Computed values

BaSrBi (space group No. 139); PET-MAD-S 1.6 (machine-learned potential); elastic modulus C44 19.05 GPa; Poisson's ratio νH in the Hill approximation 0.189; polycrystalline longitudinal elastic wave velocity vl 2.889 km/s; polycrystalline transverse sound velocity 1.789 km/s; elastic-constant Debye temperature TD 169.8 K
AlBSb2 (space group No. 160), Ge substituting for B, 1 out of 7; SevenNet-0 (machine-learned potential); substitutional energy -0.93 eV
(10-10)-oriented 6H-ZnS surface, film 4.4 angstroms in thickness; LDA; ionization potential 5.09 eV; vs experimental value: ZnS (phase not stated): ionisation energy = 7.5 eV (photothreshold)
Fe4Ni (space group C2/m), (100) surface, 5.7 Å film; GGA-PBE; work function Φ 4.09 eV